DFT results

beta-Si3N4 (space group P63/m), C on Si's site, charge -2, C relaxed off the site by hybrid DFT (HSE06) → distance r(C–N) to the 2 nearest N atoms adjacent to C or to its site before relaxation 1.50 angstrom, C–N stretching force constant for the 2 nearest N atoms among the neighbors of C and of its initial site 10.9 eV/Å², carbon–nitrogen separation (3rd closest N atom neighbouring C or its initial position) 1.52 angstrom, radial force constant for the 3rd shortest C–N contact (counting N atoms neighbouring C or its unrelaxed site) 8.1 eV/Å², shortest C–Si distance among the neighbors of C and of its initial site 1.95 angstrom, C–Si stretching force constant for the nearest Si among the neighbors of C and of its initial site 9.4 eV/Å²
c-boron nitride, interstitial carbon atom, charge +1, 1 unpaired electron by hybrid DFT (HSE06) (remark: from a small supercell, whose images affect the defect strongly) → d(C–N) to the closest N atom 1.22 angstrom, spring constant for stretching between carbon and the closest nitrogen atom 76.3 eV/Å², C-B bond length (2 nearest B atoms) 1.51 angstrom, C–B stretching force constant for the 2 nearest B neighbors 20.7 eV/Å²